Calculated properties

We ran binary-encounter-Bethe (BEB) theory on Hartree-Fock orbitals with an ωB97M-V threshold on gaseous P(OH)3 (name: trihydroxyphosphine) (remark: not checked against measurements) and found that its electron-impact ionization rate coefficient (Maxwellian electrons, kT = 2 eV) is 1.4e-16 m³/s, its electron-impact ionization rate coefficient (Maxwellian electrons, kT = 3 eV) is 1.1e-15 m³/s, its electron-impact ionization rate coefficient (Maxwellian electrons, kT = 5 eV) is 7.7e-15 m³/s and its electron-impact ionization rate coefficient (Maxwellian electrons, kT = 10 eV) is 4.5e-14 m³/s. When a Zn atom (bonded to 4 O; 3.35 Å from the defect) at interstitial H (charge -1; as H on metal; nearest metals Ga at 1.5 Å, Zn at 2.6 Å, Ga at 3.0 Å, Ga at 3.0 Å and Ga at 3.1 Å) in In-Ga-Zn oxide (amorphous, 1:3:2 metal atomic ratio) is calculated with DFT-r2SCAN (remark: not checked against measurements; a learned potential made the glass; usually not the lowest form at this charge; without the cell's charged background, about 0.2 eV higher per unit of positive charge; with the core hole its sign may differ), the initial-state Zn 1s binding-energy shift (relative to its element's mean in the defect-free film) is 0.10 eV and the initial-state Zn 1s binding-energy shift (relative to the same atom without the defect) is -0.24 eV. When an interface-adjacent O vacancy for o-Hf0.5Zr0.5O2(100) on a-SiO2 (layer: amorphous SiO2, distance from interface 2: 3.3 Å, bonded atoms: 2 Si) is calculated with HISS (remark: one site in one model; the same calculation in HSE06 missed its lab check), the effective correlation energy U (charge +1) is -1.43 eV. When the aqueous cleavage of the Si-Si bond of Si(OH)F2-SiH3 (a cluster model of silicon) by water (3 further explicit waters, in pure water, an alternative to the lowest path found, associative path) is calculated with ωB97M-V/C-PCM//B3LYP-D4 (remark: this method missed its lab check), the Gibbs energy barrier at 25 °C (largest rise from the reactants or any minimum reached first) is 111.3 kJ/mol. We ran LAK on r2SCAN geometries on an O atom (bonded to 2 In, 1 Ga and 1 Zn; 3.29 Å from the defect) at an O vacancy (charge 0; the missing O was bonded to 2 In and 2 Ga; nearest metals In at 1.9 Å, Ga at 2.2 Å, In at 2.3 Å, Ga at 2.4 Å and In at 2.9 Å) in In-Ga-Zn oxide (amorphous, 3:2:1 metal atomic ratio) (remark: such values missed their lab check; a learned potential made the glass) and found that its quadrupole coupling C_Q of ¹⁷O is -3.31 MHz. When WCl5 on 1 ML fcc-site H preadsorbed on Ru(0001) (not dissociated, surface concentration 0.99E14 cm-2) is calculated with rev-vdW-DF2 (remark: not checked against measurements), the adsorption energy (negative if bound) is -0.54 eV. When N on the O site (N_O) in cubic yttrium oxide (Ia-3) (q = +3, S = 1, approximate C1 symmetry) is calculated with DFT-HSE06 (remark: this charge is never the stable one), the net spin on all the N atoms is 1.30 electrons, the net spin on all the O atoms is 0.64 electrons and the net spin on all the Y atoms is 0.06 electrons. We ran DFT-r2SCAN on K on In's site in ZnInGaO4 (R3m) and found that its Bader charge of the K atom (defect charge -2) is 0.79 e. When [Sr(NO3)(H2O)8]+ in water (capped square antiprismatic, singlet, ligand bound by 1 O; ligand, in any protonation state: nitrate) is calculated with ωB97M-V/SMD//B3LYP-D4 with no outer waters, the HOMO energy is -10.280 eV, the LUMO energy (may be a diffuse state) is 0.339 eV, the continuum solvation energy is -386.8 kJ/mol and the dipole moment (about the center of mass) is 21.84 D. We ran ωB97M-V//ωB97X-D3(BJ) on dissociative electron capture by gaseous RuOBr4 to give RuBr4⁻ and atomic oxygen (remark: not checked against measurements; unsure, as CCSD(T) disagrees; a ground state's spin is unsure) and found that its thermochemical threshold energy at 0 K is -1.06 eV. When an O atom (bonded to 2 In and 1 Ga; 2.93 Å from the defect) at interstitial H (charge +1; as a hydroxyl; nearest metals In at 2.6 Å, In at 2.6 Å, In at 3.0 Å, Ga at 3.2 Å and In at 3.8 Å) in In-Ga-Zn oxide (amorphous, 3:1:1 metal atomic ratio) is calculated with HSE06 on r2SCAN geometries (remark: such values missed their lab check; a learned potential made the glass), the quadrupole coupling C_Q of ¹⁷O is 6.18 MHz. When gaseous OsO3F2 (name: difluorotrioxoosmium) is calculated with PBE0-D3(BJ)//ωB97X-D3(BJ) (remark: not checked against measurements; the double hybrid and the other functionals disagree), the vertical ionization energy is 13.20 eV, the adiabatic ionization energy is 12.08 eV and the anion vertical detachment energy is 4.34 eV. We ran HSE06 on r2SCAN geometries on an In atom (bonded to 6 O at 2.09 to 2.24 Å) in In-Ga-Zn oxide (amorphous, 1:2:1 metal atomic ratio) (melt-quench model no. 1, without defects) (remark: such values missed their lab check, which had only other elements; a learned potential made the glass) and found that its quadrupole coupling C_Q of ¹¹⁵In is 66 MHz. When the surface reaction PF3_ads → PF2_ads + F_ads on single-crystal Rh(111) is calculated with RPBE//rev-vdW-DF2 (remark: not checked against measurements), the reaction energy (each species adsorbed separately) is 0.61 eV. When famatinite Cu3SbS4 (I-42m) (r²SCAN geometry) is calculated with PBEsol + Boltzmann transport with a constant mean free path (remark: not checked against measurements; it has a gap, or nearly one, in some functional, so may be no metal), the transverse orbital magnetoresistance Δρ/ρ (averaged over three axes, with field times mean free path at 100 T nm) is 2.5 %, the transverse orbital magnetoresistance Δρ/ρ (averaged over three axes, with field times mean free path at 1000 T nm) is 88 %, the longitudinal orbital magnetoresistance Δρ/ρ (averaged over three axes, with field times mean free path at 100 T nm) is 2.0 % and the longitudinal orbital magnetoresistance Δρ/ρ (averaged over three axes, with field times mean free path at 1000 T nm) is 27 %. When the etch step CH3Cl(g) → CH3 (on 2 Cu) + Cl (on 2 Cu) (CH3Cl breaking its C-Cl bond) on clean Cu(110) slab (in-plane supercell area: 1.08 nm2) is calculated with rev-vdW-DF2//r2SCAN+rVV10 (remark: not checked against measurements; a structure isn't fully relaxed), the activation barrier (from the adsorbed state) is 0.71 eV, the transition-state energy (relative to the separated reactants) is 0.29 eV, the reverse barrier is 2.00 eV and the overall barrier (largest rise from any state to a later one) is 0.71 eV. We ran HSE06 on r2SCAN geometries on an O atom (bonded to 1 Ga and 2 Zn at 1.83 to 1.98 Å) in In-Ga-Zn oxide (amorphous, 1:1:4 metal atomic ratio) (melt-quench model no. 2, without defects) (remark: such values missed their lab check; a learned potential made the glass) and found that its quadrupole coupling C_Q of ¹⁷O is -2.81 MHz. We ran r2SCAN+rVV10 on cubic zinc-blende Al0.75Sc0.25N with 4.17% of the cations substituted by B (cell and ions relaxed to zero stress, single Al34Sc12B2N48 SQS cell) and found that its volume per cation site is 22.18 Å³. When the reaction SiH2CH3* + H* → SiH2* + CH4(g) (elimination from an adsorbed fragment; the group's CH3 leaves with the other site's H) at the two atoms of one dimer (Ge-SiH2CH3 and Ge-H) on otherwise H-covered Si(001) with a (2×1) reconstruction (2.36 nm² simulation cell) is calculated with r2SCAN+rVV10 (remark: not checked against measurements), the activation barrier is 2.55 eV. When Y on the Ga site (Y_Ga) in beta-gallium oxide (C2/m) (lowest-energy configuration for each charge state) is calculated with DFT-r2SCAN (remark: not checked against measurements), the lowest principal value of the elastic dipole (positive if it expands the crystal) (charge 0) is 12.8 eV, the middle principal value of the elastic dipole (positive if it expands the crystal) (charge 0) is 13.8 eV and the highest principal value of the elastic dipole (positive if it expands the crystal) (charge 0) is 17.3 eV. We ran ωB97M-V//ωB97X-D3(BJ) on Ga(C2H5)3 + SiH2Cl2 → Ga(C2H5)2Cl + SiH2ClCH2CH3 (gas-phase ligand exchange) (remark: not checked against measurements) and found that its reaction enthalpy at 298 K is -71.9 kJ/mol, its Gibbs energy of reaction at 100 °C and 1 bar is -75.8 kJ/mol, its Gibbs energy of reaction at 200 °C and 1 bar is -77.2 kJ/mol, its Gibbs energy of reaction at 300 °C and 1 bar is -78.6 kJ/mol and its Gibbs energy of reaction at 400 °C and 1 bar is -80.1 kJ/mol. We ran scalar-relativistic LDA on an isolated neutral W–Pb atom pair (collision: head-on, energy: CM frame, electronic state: lowest found) (remark: not checked against measurements) and found that its distance of closest approach (at 300 eV) is 1.030 Å, its distance of closest approach (at 1000 eV) is 0.784 Å and its distance of closest approach (at 3000 eV) is 0.592 Å. We ran B3LYP-D4/C-PCM on F⁻-induced rupture of the Si–Si bond in the model SiGeSn cluster Si(SiH3)(SnH3)(OH)-SiH3 in water (3 extra explicit H2O, [etchant] = 1 M, associative pathway) (remark: this method missed its lab check) and found that its Gibbs energy rise at 25 °C (between the two points that set ωB97M-V's barrier) is 93.2 kJ/mol. We ran transition-state theory on r2SCAN+rVV10 on the reaction Mo(PhEt)2 → Mo(PhEt)* + PhEt* (Mo(PhEt)2 = bis(ethylbenzene)molybdenum) at a full inhibitor layer of acetic acid (bound by AcOH → C2H3O2* + ½ H2; 5.6 per nm²) on clean TiN(100) surface (at a gas pressure of 10 Pa, in a 1.78 nm² simulation cell) (remark: not checked against measurements; from a constrained structure, not a true saddle; its electronic state is in doubt; with estimated vibrations) and found that its log10 of the prefactor of the reaction from the adsorbed state in s⁻¹ (250 °C) is 12.8 and its log10 of the rate constant of the reaction from the adsorbed state in s⁻¹ (250 °C) is -53.3. We ran harmonic transition-state theory on RPBE//rev-vdW-DF2 on SiH3CH3(ads) → CH3(ads) + SiH3(ads) on CoSi2(111) with Si termination and found that its log10 of the backward rate constant in s⁻¹ (300 °C, per site at unit coverages) is -7.8 and its log10 of the reaction probability per collision from the gas (300 °C) is -21.5. We ran r2SCAN with HSE06 band edges + a polaron self-interaction correction on In on the Si site (In_Si) in α-silicon nitride (Wyckoff 6c, CN = 4 (N), d_avg = 1.74 Å) (remark: a charge may not be stable; this method missed its lab check on levels) and found that its zero phonon line (electron capture at charge 0) is 5.13 eV, its relaxation energy (electron capture at charge 0) is 0.80 eV, its mean phonon energy (electron capture at charge 0) is 86 meV, its lower bound on the Huang Rhys factor (electron capture at charge 0) is 9.2, its classical barrier to nonradiative capture (electron capture at charge 0) is 5.90 eV and its emission width at 300 K (electron capture at charge 0) is 0.64 eV. We ran r2SCAN+rVV10 on a free-standing (111) slab of monoclinic (P21/c) ZrO2 with 2 cation layers (adsorbate density 4 H2O/49 Å² on each face) (remark: not checked against measurements) and found that its mean cation Bader charge in cation layer 1 (counted from the surface, mean of both faces) is 2.68 e. When a parallel bilayer of WSi2N4 on MoSi2N4 in AbBcBbA AbBcBbA stacking (sites lettered from the bottom, anions in capitals, strained to a common lattice) is calculated with optB86b-vdW (remark: not checked against measurements), the electrostatic potential step (vacuum above minus below) is 1.3 mV. We ran r2SCAN + Landauer transport on the Σ57 (445)[1-10] symmetric tilt grain boundary in CsCl-type IrAl (remark: this method missed its lab check on pure metals' clean boundaries; may not be converged) and found that its specific resistance is 8.09 fΩ m², its mean electron reflection probability is 71.5 % and its Landauer conductance per area is 0.08835 ×10¹⁵ S/m². When polar orthorhombic ZrO2 (S.G. 29, Pca21), 3.12% O site vacancies, uncompensated ((001) film, biaxial misfit strain -2%, Zr32O62 computational cell, one domain, axis 1 longest, P defined relative to fluorite and pointing along axis 3) is calculated with DFT-PBEsol (remark: not checked against measurements), the piezoelectric constant d33,f of a clamped film (along its normal) is -3.72 pm/V. When HfCl4 adsorbed on α-cristobalite SiO2(101) with 4.9 NH2 per nm² (coverage 0.61 per nm², intact) is calculated with HSE06-D3//r2SCAN+rVV10 (remark: not checked against measurements; the surface is metastable, as it has a lower form), the adsorption energy (negative if bound) is -1.81 eV. When an anatase cell of 8 TiO2 units with 1 Er and 1 Ta occupying Ti positions (relaxed to zero stress, lowest-energy configuration sampled, SG P1) is calculated with r2SCAN+rVV10 (remark: not checked against measurements; 4f levels left out), the share of O in the valence band edge is 0.97, the share of Ti in the conduction band edge is 0.92 and the share of Ta in the conduction band edge is 0.05.